formula & case & method & remark & result \\
\hline
α-quartz SiO2 & F-vacancy pair (F_O–V_Si), charge -3, atom: F with 1 Si at 1.58 Å, part of the defect & HSE06 ΔSCF on r2SCAN geometries & such values missed their lab check, which had only other elements; an unsure alignment & F 1s core-level shift with respect to F_O in the +1 charge state -6.01 eV \\
amorphous Si3N4 with 4.3 NH2 and 4.3 NH per 100 Å² of surface & reaction N-H* + Ru(EtCp)2 → N-Ru(EtCp)* + EtCpH (Ru(EtCp)2 = bis(ethylcyclopentadienyl)ruthenium) at a full inhibitor layer of acetic acid (bound by AcOH + NH2* → C2H3O2* + NH3; 4.3 per nm²), 1.16 nm² cell & optB88-vdW//r2SCAN+rVV10 & not checked against measurements; its edge-sharing tetrahedra may be unusually reactive; one patch of a glass that a learned potential made; the slab has a lower form & reaction energy with the products still adsorbed, referenced to the separated reactants 1.05 eV; reaction energy between isolated reactants and isolated products 1.93 eV \\
gaseous SiH3CH2SiH2Me⁺ & doublet, cation of: 1,3-disilabutane & ωB97X-D3(BJ) & - & zero-point vibrational energy 2.846 eV \\
S-substitutional Hf in freestanding ML 2H-MoS2 & - & HSE & such sites, shapes and spins missed their lab check & overall spin moment when the charge is +1 1 μB; shortest Hf–S interatomic distance at charge +1 2.61 Å; Bader charge of the Hf atom in charge state +1 1.50 e; overall spin moment when the charge is 0 0.0 μB; shortest Hf–Mo interatomic distance at charge 0 2.69 Å; Bader charge of the Hf atom in charge state 0 1.44 e \\
amorphous In-Ga-Zn oxide (In:Ga:Zn = 1:3:2) & In atom (bonded to 4 O and 1 H; to 5 O without the defect; 1.83 Å from the defect) at an O vacancy holding one H (charge -1; as H on metal; the missing O was bonded to 2 In, 1 Ga and 1 Zn; nearest metals Ga at 1.8 Å, In at 1.9 Å, Zn at 2.6 Å, In at 3.0 Å and Ga at 3.6 Å) & r²SCAN & not checked against measurements; a learned potential made the glass; it may ionize in a larger cell; metals trap two of the electrons, and in HSE06 such forms are almost never as stable as charge +1; without the cell's charged background, about 0.2 eV higher per unit of positive charge; with the core hole its sign may differ & initial-state indium 1s core-electron binding energy minus its mean value in the film without defects 0.82 eV; defect-induced initial-state shift in the In 1s binding energy of the same atom 0.50 eV \\
polar orthorhombic (Pca21) ZrO2 with Ge on 6.25% of the cation sites & (001) film at 0% biaxial strain, one quasi-random Zr30Ge2O64 cell, lowest unconstrained path found for polarization reversal in 32 formula units & HSE06 on r2SCAN+rVV10 geometries & - & calculated VBM–CBM gap (at the transition state) 5.63 eV \\
NH2/NH3-terminated AlN(0001) (3:1, one adsorbate on each top Al atom) & surface Al atom (bonded to 4 N; 1.8 Å below the surface's top heavy atom; one of 12 alike) & PBEsol ΔSCF on r2SCAN+rVV10 geometries & its lab check passed, but had no case like this; the slab has an unscreened polarization field; its calibration, in a metal, may not carry over & Al 2p3/2 CEBE (vs. vacuum, calibrated to one measured line) 76.93 eV \\
pre-reactive complex for HfI4 + cyclo-(OSiH2OSiH2OSiH2OSiH2) → Hf(OSiH2OSiH2OSiH2OSiH2I)I3 (gas phase) & singlet; second reactant: a molecular model of a siloxane ring of four Si; surface modeled: silica & ωB97X-D3(BJ) & - & scissile Hf–I bond distance 2.71 Å; Mayer bond order of the Hf–I bond broken in the reaction 1.11; scissile Si–O bond distance 1.70 Å; Mayer bond order of the Si–O bond broken in the reaction 0.84; r(Hf–O) for the bond made in the reaction 2.31 Å; Mayer bond index of the Hf-O bond that the reaction creates 0.30 \\